4H-SiC (space group P63mc), Ag migration by the interstitial mechanism, path: the lowest for long-range travel within one plane, charge +1 | r²SCAN (remark: a rival form or path lies close; not checked against measurements) | migration barrier at a hydrostatic volumetric strain of -1.5%: 0.495 eV | migration barrier at a hydrostatic volumetric strain of +1.5%: 0.428 eV | activation energy for migration under -2% biaxial strain in the (001) plane: 0.349 eV | activation energy for migration under +2% biaxial strain in the (001) plane: 0.604 eV | activation energy for migration in the most favorable orientation, uniaxially stressed along [100] to -1% strain: 0.415 eV | activation energy for migration in the most favorable orientation, uniaxially stressed along [100] to +1% strain: 0.473 eV